First-principles data

[DFT (r2SCAN)] Sr3LaCr2Mo2O12 (Pm): net magnetization = 0.15 μ_B/atom
[DFT (r2SCAN)] Ti35Ta intermetallic (P-6m2, hexagonal): theoretical bandgap = 0.00 eV